HfO2, recoil event initiated on the oxygen sublattice, m-phase (baddeleyite), a < b < c, β = 99°, 4 hafnium neighbours, supercell of 192 atoms at 0 K, launched along [-0.2 -0.29 -1], 33° from pointing at a bonded neighbour, closest approach of the path line 0.9 Å to the O atom 2.5 Å ahead by r2SCAN molecular dynamics (remark: this method missed its lab check in oxides; from the kinematics of one head-on collision with a free atom) → kinematic threshold energy E_th of incident Xe ions for any lasting lattice damage 106 eV, knock-on threshold E_th (incident electron energy, any stable defect) 242 keV
GaSb (#216), recoil event initiated on the antimony sublattice, primary knock-on atom with 4 bonds to gallium, 0 K simulation cell of 144 atoms, launched roughly 3° off [-1-1-1] and 3° from head-on toward a bonded neighbor, launch line passing 0.1 Å from the gallium atom 2.6 Å ahead by r2SCAN molecular dynamics (remark: not checked against measurements; from the kinematics of one head-on collision with a free atom) → kinematic threshold energy E_th of incident Xe ions for any lasting lattice damage 7.94 eV, knock-on threshold E_th (incident electron energy, any stable defect) 332 keV
Sb2Te3, recoil event initiated on the antimony sublattice, tetradymite, CN = 6 (Te), 140-atom cell, T = 0 K, r2SCAN+rVV10 cell parameters, knock-on direction ≈3° off [0001] and 53° off the line to a bonded neighbour, straight path missing the Te atom 4.8 Å ahead by 2.2 Å by r2SCAN molecular dynamics (remark: not checked against measurements; from the kinematics of one head-on collision with a free atom) → kinematic threshold energy E_th of incident Xe ions for any lasting lattice damage 4.20 eV, knock-on threshold E_th (incident electron energy, any stable defect) 195 keV
WSe2, recoil event initiated on the tungsten sublattice, 2H, 6-fold Se-coordinated, 150 atoms at 0 K, r2SCAN+rVV10 cell, knock-on direction ~3° off [-1010], 38° off a bond direction, 1.6 Å miss distance to the W atom 2.9 Å downstream by r2SCAN molecular dynamics (remark: not checked against measurements; from the kinematics of one head-on collision with a free atom) → kinematic threshold energy E_th of incident Xe ions for any lasting lattice damage 42.2 eV, knock-on threshold E_th (incident electron energy, any stable defect) 1430 keV